Computed values

N2H4(ad) → 2 NH2(ad) on Ru(0001) (CH2CHCHCH2 precoverage: 2.0 nm⁻²), 1.02 nm² cell by r2SCAN+rVV10//rev-vdW-DF2 (remark: the same calculation in rev-vdW-DF2 missed its lab check on clean surfaces' barriers; any barrier to entering the layer is left out) => energy of the transition state relative to the gas-phase reactant -0.84 eV
dissociation of adsorbed HCOOH into adsorbed HCOO and H on PF3-precovered Mo(110) (3.6 PF3 per nm²), 1.12 nm² cell by rev-vdW-DF2 (remark: this method missed its lab check on clean surfaces' barriers; any barrier to entering the layer is left out) => energy of the transition state relative to the gas-phase reactant -1.14 eV
the reaction Ir(cod)(Cp)* → Ir(cyclo[CCH2CH2CHCHCH2CH2CH])(Cp)* + H* on Ir(211) precovered with 1.6 (Cp) per nm², 1.82 nm² cell, cod: 1,5-cyclooctadiene by rev-vdW-DF2 (remark: this method missed its lab check on clean surfaces' barriers; the barrier may be far too high, as the path may not begin at the reactant's lowest pose; any barrier to entering the layer is left out) => energy of the transition state relative to the gas-phase reactant -2.24 eV